Computed values

vacant O site with H introduced at the defect near the boundary between Si4O5N2 and (001)-oriented Si, 1.5 Å into the amorphous Si4O5N2 from interface 1
functional: DFT-HSE06
remark: one site in one model; the passivant doesn't stay bonded at the defect; not checked against measurements
energy of the passivation reaction with respect to free H2 molecules, for a Fermi level at the center of the Si bandgap (negative values exothermic): 0.29 eV